- B on Si's site near the interface of HfO2/SiO2 on Si0.75Ge0.25(001) strained to Si, 7.3 Å into the Si0.75Ge0.25 from interface 1, the upper (001) face of Si0.75Ge0.25 against SiO2: r2SCAN meta-GGA (remark: one site in one model; shallow levels aren't counted) charge state stable throughout the band gap of Si0.75Ge0.25 -1 e
- V_O near the interface of SiO2 on Si0.75Ge0.25(110), Si0.75Ge0.25 lattice-matched in plane to Si, interface 1, depth 3.5 Å into a-SiO2, 2 silicon neighbors: r2SCAN meta-GGA (remark: one site in one model; shallow levels aren't counted) charge state stable throughout the band gap of Si0.75Ge0.25 0.00 e
- In on Si's site near the interface of pseudomorphic Si0.75Ge0.25 on Si(001), 3.4 Å into the Si from interface 1: HSE06 hybrid DFT (remark: one site in one model; shallow levels aren't counted) charge state stable throughout the band gap of Si0.75Ge0.25 -1 e